Y2SiB3 [Fmmm]
functional: r2SCAN
colour CIELAB (L*): 71
colour CIELAB (a*): -1
colour CIELAB (b*): -4
colour CIELAB (C*): 4